Relaxed structures from a DFT study of an O vacancy near the interface of amorphous HfO2 on monolayer MoS2

They can include metastable forms and reference structures, such as a clean host or a free molecule. Learned potentials proposed many of the starting structures, and made any amorphous part.

A reaction's end (H10Hf46Mo16O95S32, charge +2), relaxed in HSE06+D3(BJ):
199
Lattice="12.6898 0 0 0 10.9897 0 0 0 19.6023" pbc="T T T"
S 7.709 1.366 1.536
S 6.12 4.105 1.543
S 10.898 6.843 1.522
S 1.381 6.854 1.544
S 7.71 6.859 1.532
S 2.968 9.622 1.547
S 9.307 9.626 1.548
S 12.499 9.617 1.522
S 1.375 1.365 1.561
S 4.533 1.368 1.558
S 10.903 1.374 1.571
S 2.953 4.105 1.58
S 9.32 4.1 1.55
S 12.489 4.1 1.555
S 4.518 6.878 1.577
S 6.122 9.615 1.56
Mo 10.91 8.684 3.045
Mo 12.484 0.436 3.093
Mo 2.954 0.451 3.101
Mo 6.13 0.453 3.089
Mo 9.295 0.459 3.081
Mo 1.373 3.19 3.113
Mo 4.548 3.196 3.099
Mo 7.716 3.199 3.072
Mo 10.901 3.206 3.105
Mo 2.954 5.942 3.102
Mo 6.13 5.943 3.072
Mo 9.3 5.944 3.066
Mo 12.484 5.942 3.076
Mo 1.382 8.687 3.072
Mo 4.544 8.706 3.099
Mo 7.708 8.687 3.072
S 1.36 1.347 4.632
S 4.549 1.362 4.633
S 7.709 1.376 4.619
S 10.877 1.357 4.633
S 2.972 4.114 4.647
S 6.142 4.123 4.614
S 9.295 4.124 4.618
S 12.481 4.133 4.634
S 1.372 6.863 4.624
S 4.557 6.863 4.615
S 7.714 6.859 4.609
S 10.882 6.862 4.586
S 2.95 9.604 4.63
S 6.14 9.61 4.632
S 9.313 9.58 4.564
S 12.487 9.576 4.591
H 9.06 10.188 6.599
H 11.354 7.266 6.915
H 9.078 3.417 7.128
O 2.665 1.921 7.261
O 12.009 10.61 7.302
O 9.233 10.784 7.334
O 12.223 2.544 7.405
H 5.506 6.579 7.365
O 12.178 7.392 7.395
Hf 10.882 1.149 7.521
H 4.7 2.577 7.473
O 3.57 6.693 7.476
O 5.288 3.328 7.682
O 1.758 4.767 7.688
O 4.268 9.703 7.832
O 9.018 2.89 7.939
O 5.996 5.967 7.935
O 1.86 9.601 7.959
Hf 3.784 4.857 8.246
Hf 2.946 0.289 8.319
Hf 1.249 2.844 8.335
H 4.972 0.859 8.405
O 11.087 4.94 8.389
O 7.517 8.881 8.43
Hf 12.605 9.165 8.45
Hf 0.17 5.755 8.606
Hf 3.223 8.121 8.714
Hf 6.939 2.625 8.794
Hf 5.921 10.052 8.865
O 7.36 0.641 9.074
O 1.295 7.435 9.13
O 1.131 1.088 9.289
Hf 7.137 6.947 9.328
Hf 9.062 10.029 9.334
O 10.454 0.677 9.399
O 9.078 6.426 9.353
O 10.664 8.828 9.382
O 3.12 3.314 9.512
Hf 9.643 4.425 9.608
O 7.441 4.489 9.554
O 5.281 8.082 9.606
O 0.72 4.189 10.02
O 3.637 5.729 10.036
O 3.167 0.058 10.293
O 12.149 6.511 10.419
O 0.457 9.65 10.366
O 5.928 2.557 10.477
O 11.081 3.212 10.615
O 8.463 2.579 10.739
O 8.401 8.517 10.807
O 5.8 10.523 10.769
Hf 10.175 7.358 10.925
O 3.051 8.248 10.866
O 6.505 6.266 11.139
Hf 1.141 0.483 11.206
Hf 0.858 7.857 11.231
O 8.761 10.935 11.218
Hf 10.261 1.545 11.251
Hf 2.744 4.049 11.346
O 10.212 5.359 11.378
Hf 4.571 6.891 11.434
Hf 6.989 1.05 11.464
Hf 6.747 4.189 11.584
Hf 12.154 4.696 11.672
O 1.464 5.6 11.946
Hf 4.026 10.152 11.866
O 1.778 2.312 12.047
O 12.001 0.764 12.126
O 4.777 4.493 12.14
O 11.605 8.242 12.088
O 5.249 8.589 12.478
O 2.095 10.31 12.529
Hf 8.225 9.319 12.734
O 4.681 0.666 12.909
O 6.824 2.509 12.979
O 8.146 4.707 12.999
O 9.249 7.433 12.968
O 1.455 7.952 13.085
O 9.747 1.746 13.2
O 7.185 10.944 13.225
O 3.719 6.631 13.278
O 12.322 3.61 13.352
O 9.933 9.87 13.445
O 2.735 4.091 13.605
O 12.163 6.18 13.653
Hf 1.736 6.129 14.031
Hf 11.024 8.001 14.037
Hf 11.141 0.412 14.097
Hf 1.326 2.632 14.141
O 5.987 6.02 14.186
Hf 8.52 3.07 14.267
Hf 8.039 6.331 14.389
Hf 5.06 7.863 14.38
O 7.195 8.36 14.396
Hf 1.574 9.504 14.42
Hf 5.878 0.923 14.465
Hf 4.566 4.57 14.456
O 12.222 9.664 14.486
O 1.715 0.587 14.675
O 3.531 9.139 14.848
O 4.748 2.556 15.078
O 9.987 6.235 15.12
Hf 11.544 4.83 15.192
O 12.431 1.791 15.307
O 0.906 4.589 15.317
O 10.177 3.309 15.405
O 1.3 7.58 15.411
O 7.496 1.843 15.495
O 7.803 4.582 15.486
O 3.329 5.784 15.541
O 5.679 10.287 15.605
O 10.162 0.585 15.765
O 9.96 8.753 15.843
O 2.248 2.645 16.092
O 5.217 7.836 16.403
O 11.962 6.542 16.477
O 7.833 6.979 16.463
O 5.26 4.55 16.563
Hf 7.056 8.942 16.626
Hf 1.272 0.763 16.713
O 1.615 9.715 16.654
Hf 3.856 9.539 16.869
Hf 11.219 2.111 17.009
Hf 4.215 2.507 17.066
O 11.811 4.092 17.145
Hf 10.15 7.164 17.106
O 8.065 10.582 17.094
O 3.326 0.573 17.276
Hf 1.203 4.022 17.293
Hf 7.187 5.111 17.315
Hf 0.791 7.753 17.285
Hf 10.245 10.232 17.316
O 12.051 0.164 17.371
Hf 7.741 1.601 17.473
Hf 3.767 6.009 17.484
O 5.79 1.592 17.847
O 3.024 7.943 17.815
O 1.6 5.948 17.886
O 11.572 8.51 17.932
O 0.534 2.243 17.991
O 7.811 3.474 18.109
O 3.23 4.019 18.051
O 5.618 9.57 18.126
O 9.732 1.301 18.153
O 9.142 5.703 18.212
O 8.912 8.579 18.216
H 5.776 10.475 18.43
O 5.655 6.063 18.519
H 9.518 4.933 18.646
H 5.817 6.737 19.182
H 8.812 8.487 19.166

A reaction's end (H10Hf46Mo16O95S32, charge +2), relaxed in HSE06+D3(BJ):
199
Lattice="12.6898 0 0 0 10.9897 0 0 0 19.6023" pbc="T T T"
S 7.648 1.327 1.532
S 6.059 4.067 1.538
S 9.259 4.062 1.545
S 12.428 4.062 1.549
S 1.32 6.815 1.54
S 7.649 6.82 1.528
S 10.839 6.809 1.52
S 2.907 9.58 1.543
S 12.436 9.576 1.522
S 1.313 1.321 1.556
S 4.472 1.328 1.554
S 10.841 1.333 1.569
S 2.891 4.062 1.572
S 4.46 6.832 1.569
S 6.062 9.574 1.559
S 9.245 9.584 1.552
Mo 10.848 8.645 3.049
Mo 2.895 0.41 3.097
Mo 6.067 0.413 3.086
Mo 9.232 0.419 3.079
Mo 12.423 0.396 3.09
Mo 1.311 3.149 3.105
Mo 4.487 3.156 3.094
Mo 7.654 3.161 3.067
Mo 10.839 3.168 3.099
Mo 2.893 5.899 3.094
Mo 6.071 5.902 3.07
Mo 9.24 5.906 3.06
Mo 12.423 5.903 3.072
Mo 1.321 8.647 3.069
Mo 7.647 8.645 3.07
Mo 4.483 8.661 3.092
S 1.299 1.308 4.625
S 4.487 1.325 4.633
S 7.647 1.339 4.614
S 10.813 1.319 4.626
S 2.908 4.071 4.639
S 6.08 4.081 4.613
S 9.234 4.087 4.612
S 12.421 4.093 4.627
S 1.313 6.822 4.619
S 4.493 6.819 4.611
S 7.658 6.818 4.601
S 10.821 6.82 4.585
S 9.248 9.543 4.569
S 12.427 9.538 4.591
S 2.893 9.561 4.623
S 6.077 9.568 4.629
H 8.918 10.185 6.64
H 11.289 7.299 6.929
H 9.102 3.506 7.136
H 5.743 6.523 7.234
O 2.451 1.929 7.277
O 11.965 10.635 7.308
O 12.085 2.569 7.363
O 12.132 7.44 7.372
O 9.183 10.765 7.359
Hf 10.79 1.153 7.491
O 6.593 6.29 7.624
O 3.762 6.586 7.629
O 1.677 4.74 7.658
O 5.312 3.609 7.842
O 1.835 9.579 7.823
O 8.988 2.974 7.939
O 4.275 9.953 7.908
Hf 2.698 0.322 8.327
H 4.501 1.627 8.321
Hf 3.676 4.677 8.318
O 11.057 4.992 8.304
Hf 1.053 2.877 8.369
Hf 12.591 9.181 8.418
O 7.616 8.914 8.468
Hf 0.142 5.792 8.577
Hf 3.261 8.164 8.612
Hf 6.871 2.856 8.734
O 7.035 0.798 8.821
Hf 6.012 10.025 8.827
H 4.503 1.393 9.044
O 1.353 7.439 9.065
O 0.959 1.076 9.297
Hf 7.255 6.945 9.322
O 10.408 0.713 9.389
O 9.204 6.496 9.378
O 10.725 8.854 9.422
Hf 9.141 10.007 9.357
O 5.33 8.063 9.524
O 2.931 3.247 9.614
Hf 9.688 4.474 9.59
O 7.526 4.623 9.617
O 0.521 4.224 9.914
O 3.775 5.547 10.172
O 3.103 0.165 10.293
O 0.509 9.662 10.325
O 12.196 6.556 10.419
O 5.915 2.668 10.489
O 11.039 3.213 10.622
O 3.089 8.305 10.717
O 5.774 10.545 10.697
O 8.414 2.615 10.807
O 8.466 8.532 10.842
Hf 10.236 7.37 10.983
O 8.657 10.987 11.138
Hf 1.109 0.531 11.235
O 6.498 6.286 11.178
Hf 0.904 7.895 11.187
Hf 10.188 1.573 11.257
Hf 4.61 7.006 11.334
O 10.271 5.379 11.396
Hf 6.899 1.118 11.464
Hf 2.953 4.024 11.49
Hf 6.825 4.225 11.633
Hf 12.198 4.688 11.666
Hf 4.03 10.25 11.843
O 1.519 5.486 11.939
O 11.97 0.777 12.111
O 1.794 2.309 12.101
O 11.681 8.277 12.109
O 4.884 4.291 12.327
O 5.204 8.666 12.481
O 2.105 10.321 12.511
Hf 8.238 9.344 12.741
O 4.793 0.775 12.799
O 6.886 2.521 13.031
O 8.229 4.725 13.037
O 9.301 7.453 12.996
O 1.552 7.94 13.03
O 9.761 1.756 13.222
O 3.771 6.588 13.15
O 7.197 10.959 13.211
O 12.339 3.617 13.371
O 9.957 9.902 13.412
O 2.778 4.082 13.682
O 12.217 6.196 13.65
Hf 1.787 6.124 14.003
Hf 11.159 0.43 14.093
Hf 11.072 8.009 14.05
Hf 1.343 2.637 14.167
O 6.034 6.007 14.203
Hf 8.559 3.083 14.302
Hf 5.042 7.81 14.345
Hf 8.074 6.35 14.408
O 7.19 8.368 14.368
Hf 1.605 9.501 14.401
Hf 5.933 0.958 14.47
Hf 4.638 4.536 14.482
O 12.256 9.682 14.474
O 1.75 0.588 14.676
O 3.563 9.152 14.829
O 4.764 2.528 15.119
O 10.024 6.235 15.129
Hf 11.587 4.841 15.189
O 12.458 1.787 15.32
O 0.95 4.61 15.333
O 10.219 3.315 15.426
O 1.319 7.59 15.37
O 7.516 1.855 15.531
O 7.833 4.597 15.512
O 3.431 5.894 15.484
O 5.697 10.354 15.625
O 10.183 0.593 15.765
O 9.994 8.762 15.828
O 2.262 2.639 16.118
O 5.249 7.872 16.363
O 11.997 6.56 16.46
O 7.862 7.004 16.463
O 5.288 4.548 16.581
Hf 7.068 8.962 16.598
O 1.64 9.715 16.632
Hf 1.287 0.761 16.718
Hf 3.888 9.555 16.851
Hf 11.24 2.124 17.019
Hf 4.231 2.493 17.102
Hf 10.185 7.175 17.105
O 8.085 10.592 17.097
O 11.84 4.109 17.151
O 3.338 0.572 17.301
Hf 1.225 4.025 17.308
Hf 7.216 5.128 17.332
Hf 0.823 7.766 17.259
Hf 10.266 10.242 17.311
O 12.071 0.169 17.376
Hf 7.752 1.605 17.513
Hf 3.796 6.027 17.464
O 3.059 7.956 17.792
O 5.806 1.603 17.905
O 1.638 5.964 17.856
O 11.613 8.516 17.919
O 0.545 2.245 18.002
O 3.254 4.038 18.044
O 7.829 3.487 18.125
O 5.646 9.553 18.119
O 9.752 1.31 18.158
O 9.173 5.716 18.21
O 8.963 8.594 18.211
O 5.674 6.113 18.503
H 5.806 10.443 18.461
H 9.55 4.95 18.651
H 5.834 6.813 19.14
H 8.872 8.528 19.165
